First-principles data

hydroxylated (101) surface of α-cristobalite SiO$_2$, 4.9 OH nm⁻², all single silanols, reaction O-SiH(NMe2)2* + O3 → O-SiH(NMe2)(NMeCH2-OOOH)* (oxidant's insertion; following O-H* + SiH(NMe2)3 → O-SiH(NMe2)2* + HNMe2; the grafted Si is bonded to one O of the surface), surface supercell of 1.63 nm²; HSE06-D3(BJ)//r2SCAN+rVV10 (remark: not checked against measurements; a higher saddle may lie on the way; one determinant describes ozone poorly; the saddle covers only a later part of the step; the saddle may be that of another motion); activation barrier (from the start of the path): 0.00 eV; transition-state energy (relative to the separated reactants): -1.31 eV; reverse barrier: 0.99 eV; overall barrier (largest rise from any state to a later one): 0.00 eV
H/Si(001)-(2×1) with ε∥ = −1.5%, reaction H* + H* → H2(g) (recombinative desorption; both atoms leave one Si atom) with both atoms from the first of two neighbouring top atoms that aren't dimerised (SiH-H and SiH-H), surface supercell of 2.29 nm²; RPBE//r2SCAN+rVV10 (remark: r2SCAN+rVV10 missed its lab check on barriers; a higher saddle may lie on the way); activation barrier: 1.83 eV; reverse barrier (from the adsorbed products): 0.52 eV